Computed values

## AlCrLu2O6 (No. 123)
AM05 results
remark: not the ground state
net magnetization: 0.30 μB per atom